Crystal, Case, Functional, Remark, Result
amorphous In-Zn-O with In:Zn = 1:1, "interstitial H (charge 0; as H on metal; nearest metals Zn at 1.8 Å, Zn at 1.8 Å, Zn at 2.9 Å, Zn at 3.1 Å and In at 3.6 Å)", HSE06 on r²SCAN geometries, not checked against measurements; a learned potential made the glass; this form is never the stable one in HSE06, "rms EPR linewidth ΔB_rms (whole pattern, In, Ga and H hyperfine structure) 17.2 mT; square root of the second central moment of the full EPR spectrum due to In, Ga and H hyperfine interactions without the nucleus contributing most 8.2 mT; spin participation ratio (as a fraction of a cell of about 160 atoms) 0.035"
a-InGaZnO₄ obtained at a quenching rate of 3 K ps⁻¹, "O vacancy (charge +1; the missing O was bonded to 1 Ga and 3 Zn; nearest metals Ga at 1.8 Å, Zn at 2.1 Å, Zn at 2.9 Å, Zn at 3.1 Å and Ga at 3.3 Å)", r²SCAN, not checked against measurements; a learned potential made the glass; it may ionize in a larger cell; this form is never the stable one in HSE06, "rms EPR linewidth ΔB_rms (whole pattern, In, Ga and H hyperfine structure) 89.2 mT; square root of the second central moment of the full EPR spectrum due to In, Ga and H hyperfine interactions without the nucleus contributing most 10.1 mT; spin participation ratio (as a fraction of a cell of about 170 atoms) 0.031"